Calculated properties

Within HISS, near-interfacial O_i defect in a SiO₂/Si₃N₄ stack (5.8 Å into the amorphous SiO2 from interface 1, bonded to 1 O + 1 Si at charge 0, bonded to 2 Si at charge -2) (remark: one site in one model; a metastable level in HSE06; its depth differs with its charge; the same calculation in HSE06 missed its lab check) is found to have an Et − Ev (0/-1), a-Si₃N₄ of 1.61 eV.

nitrogen vacancy (V_N) close to the interface between amorphous Al₂O₃ and amorphous Si₃N₄ (3.1 Å into the amorphous Si3N4 from interface 2, at a site bonded to 3 Si) was studied in TASK (remark: one site in one model; a metastable level in HSE06; not converged with the cell's size; the same calculation in HSE06 missed its lab check), where its Et − Ev (+1/0), a-Si₃N₄ equals 2.85 eV.